ordered Hf0.5Zr0.5O2 in Pc, La–H complex (La_Zr–H_i), polar orthorhombic phase, Hf and Zr in alternate (001) planes, charge -2, atom: O with 2 Hf at 2.05 to 2.28 Å, 1 Zr at 2.17 Å, 1 La at 2.32 Å and 2 O at 2.37 to 2.38 Å, 2.3 Å from the defect | PBEsol ΔSCF on r²SCAN geometries (remark: such values missed their lab check) | O 1s binding energy shift with respect to the corresponding site in the pristine bulk -0.32 eV | O 1s XPS chemical shift vs. the mean of all oxygen sites in the defect-free crystal -0.54 eV
initially clean beta-Si3N4(10-10) after adsorption of 0.8 × 10¹⁴ HBr molecules/cm², reaction HBr(g) → HBr(surface, split or whole), cell area 1.32 nm² | HSE06//r²SCAN+rVV10 (remark: not checked against measurements; a rebuilt layer, which a real surface needn't reach) | coverage-averaged reaction energy, 0 → this coverage -4.05 eV